DFT results

amorphous In-Ga-Zn-O (In:Ga:Zn = 1:1:4), Zn atom (bonded to 4 O; 2.59 Å from the defect) at interstitial H (charge -1; as a hydroxyl; nearest metals In at 2.4 Å, Zn at 2.5 Å, In at 2.6 Å, Zn at 2.6 Å and Ga at 3.5 Å); LAK on r2SCAN geometries (remark: such values missed their lab check; a learned potential made the glass; it may ionize in a larger cell; metals trap two of the electrons, and in HSE06 such forms are almost never as stable as charge +1); nuclear quadrupole coupling constant C_Q of ⁶⁷Zn -28.7 MHz
gaseous Zn(NEt2)2⁻, doublet, anion of: bis(diethylamido)zinc; ωB97X-D3(BJ) (remark: the ion is at best metastable); zero-point energy 7.472 eV
reaction MoF5* + BH2* → MoF4* + BH2F* on Mo(110) precovered with 23.2 B per nm², surface cell area 1.12 nm²; optB88-vdW//rev-vdW-DF2 (remark: the same calculation in rev-vdW-DF2 missed its lab check on clean surfaces' barriers; an adsorbed state may be short-lived; a ligand has nearly left the adsorbed molecule; a bond is so stretched that an adsorbate may be little more than its pieces; the barrier may be too low, as DFT didn't follow the whole path; only an estimate, as no saddle converged; further bonds break past the saddle); Ea of the reverse step, with the products adsorbed apart as the reference 1.94 eV
Σ5 (001) twist grain boundary in fcc Al; PBEsol + Landauer transport (remark: the same calculation in r2SCAN missed its lab check); resistance-area product 0.223 fΩ m²; average electron reflection coefficient 25.6 %; G/A (Landauer) 1.147 ×10¹⁵ S/m²